- Sr₄GeTeI₂ [P2/m, #10], [100] axis strained uniaxially by +1.5%: DFT (r2SCAN) E_strained − E_unstrained 1.069 meV/atom, σ (uniaxial, tension positive) 0.585 GPa